When L10 FePd (P4/mmm) (spins alternating (100) planes) is calculated with DFT (PBE) (remark: doubtful: it includes the strain energy of another functional's geometry), the energy relative to the ferromagnetic start is 99.18 meV per Fe atom. We ran PW91 on orthorhombic FeNbO4 (Cmmm) (without spin polarization) (remark: doubtful: it includes the strain energy of another functional's geometry) and found that its energy relative to the ferromagnetic start is 378.2 meV per Fe atom. We ran DFT (PBE) on monoclinic Fe3Se4 (C2/m) (antiferromagnetic order between adjacent (010) planes) (remark: doubtful: it includes the strain energy of another functional's geometry) and found that its energy relative to the ferromagnetic start is 41.05 meV per Fe atom. We ran DFT (LDA) on cubic Fe3GaC (Pm-3m) (without spin polarization) (remark: doubtful: it includes the strain energy of another functional's geometry) and found that its energy relative to the ferromagnetic start is 50.46 meV per Fe atom. We ran LAK on D019 Fe3Sn (P63/mmc) (no spin) (remark: doubtful: it includes the strain energy of another functional's geometry) and found that its energy relative to the ferromagnetic start is 1520 meV per Fe atom. We ran DFT (PBE) on rhombohedral LaFeO3 (R-3c) (without spin polarization) (remark: doubtful: it includes the strain energy of another functional's geometry) and found that its energy relative to the ferromagnetic start is 622.0 meV per Fe atom. We ran DFT (PBE) on RbFe2Bi2 (I4/mmm) (no spin) (remark: doubtful: it includes the strain energy of another functional's geometry) and found that its energy relative to the ferromagnetic start is 519.1 meV per Fe atom.